Simulation summary

Compound  Symmetry  System  Theory  Remark  Result
La3Zn2Sn2  Immm, no. 71  -  MACE-MPA-0 (machine-learned potential)  -  volume 28.8 Å³/atom
(100) IrGe surface  Pnma, no. 62  11.1 Å film  GGA-PBEsol  doubtful  density of states within about 0.2 eV of the Fermi level 0.568 states/eV per atom
Fr2NaInBr6  Fm-3m, no. 225  -  r²SCAN  -  lattice constant a 11.22 Å
GdNbO4  C2/c, no. 15  Br_O (3-fold site), 1 in 16  SevenNet-0 (machine-learned potential)  -  substitution energy 4.44 eV
TiMoS2Se2  P3m1, no. 156  Cl_S (next to 3 Ti), 1 in 8  r²SCAN  -  density of states within about 0.4 eV of the Fermi level 0.321 states/eV per atom
Ruddlesden-Popper Sr2TiO4  I4/mmm, no. 139  Ta_Ti, 1 in 9  GAM  doubtful: it includes the strain energy of another functional's geometry  substitution energy 0.75 eV
ordered MnFeCoSn0.5Si0.5  P-4m2, no. 115  -  HSE03  -  net magnetic moment 1.97 μB/atom
Ti6CN2O3  C2/m, no. 12  -  GGA-PBEsol  -  lowest optical phonon at the zone centre (negative if imaginary) 182.3 cm⁻¹
YLu2TaO7  Cmcm, no. 63  -  DD-RSH-CAM  -  computed widest gap near the Fermi level 6.388 eV; computed gap between filled and empty levels 6.388 eV
ZrTi2N3  I4/mmm, no. 139  -  r²SCAN  -  density of states within about 0.4 eV of the Fermi level 0.396 states/eV per atom
(001) ordered Si0.5Ge0.5 surface  P4_122, no. 91  6.9 Å film, hydrogen-capped  DFT-LDA  -  electron affinity 3.37 eV
ordered Sn0.8Ge0.2S0.2Se1.8  Cm, no. 8  -  optPBE-vdW  -  hole mass (harmonic mean over directions) 0.407 m_e
CaNiSb2  P4/nmm, no. 129  neutral Sb_Ni, 32-atom cell, from the pure elements  BLYP  doubtful: it includes the strain energy of another functional's geometry  formation energy 2.47 eV
ScCu4P2  P4_2/mnm, no. 136  neutral Cu_Sc, 28-atom cell  GAM  -  density of states within about 0.4 eV of the Fermi level 0.265 states/eV per atom
Ta2RuNiSn2  I-42d  -  GGA-PBEsol  -  bulk modulus 174 GPa
Li2NiO2  P-3m1  (0001) surface, 9.9 Å film  GGA-PBEsol  -  largest spin moment on one atom 1.512 μB
HfTiV2N4  R3m  (11-20) surface, 7.5 Å film  MGGAC  -  computed band gap 0.00 eV
Zr2Ta2WC5  Cm, no. 8  Hf_Zr (site 2 of 2), 1 in 6  GGA-PBEsol  -  density of states within about 0.4 eV of the Fermi level 0.296 states/eV per atom
Ca2CuO3  Immm, no. 71  In_Cu, 1 in 5  r²SCAN  -  lattice constant a 3.236 Å; lattice constant b 3.856 Å; lattice constant c 12.32 Å; mean distance from the doped site to its 4 nearest neighbours 2.047 Å; change in volume per atom 3.361 %
Pt2Cu  Pnma  (001) surface, 4.1 Å film  GGA-PBEsol  -  work function 5.20 eV
(100) AuTlS2 surface  P4/mbm, no. 127  14.8 Å film  MACE-MPA-0 (machine-learned potential)  -  surface energy 0.09 J/m2
(110) CaYS2 surface  P4/mmm, no. 123  5.5 Å film  PET-OMat-S (machine-learned potential)  -  surface energy 0.53 J/m2
TiMoGe4  F222  -  HSE  -  density of states within about 0.2 eV of the Fermi level 0.293 states/eV per atom
Cd3ZnS3Te  R3m  (11-20) surface, 4.1 Å film  PBEsol+D3(BJ)  -  ionization energy 5.30 eV
(110) fergusonite LuNbO4 surface  -  14.0 Å film  HSE  -  ionization energy 6.48 eV
PtPd3Ni4  I4/mmm, no. 139  -  AM05  -  net magnetic moment 0.53 μB/atom
Ni  Fm-3m  (110) surface, 12.2 Å film  GGA-PBEsol  -  density of states within about 0.2 eV of the Fermi level 1.744 states/eV per atom; spin polarisation near the Fermi level -81.72 %; largest spin moment on one atom 0.753 μB
Ta2FeIr2NiZn2  P-4m2, no. 115  In_Zn, 1 in 8  GGA-PBEsol  -  density of states within about 0.4 eV of the Fermi level 0.481 states/eV per atom; net spin moment of the cell 0.022 μB
MgRhZn  I4mm, no. 107  Cd_Mg, 1 in 9  GGA-PBEsol  -  substitution energy 0.39 eV
(110) TiPdNiAl surface  F-43m, no. 216  12.8 Å film  r²SCAN  -  surface energy 1.72 J/m2
(100) Ra2TeF2 surface  I4/mmm, no. 139  4.4 Å film  HLE16  -  electron affinity 1.72 eV
Pd2AuZn  P4/mmm, no. 123  -  BLYP  -  density of states within about 0.4 eV of the Fermi level 0.265 states/eV per atom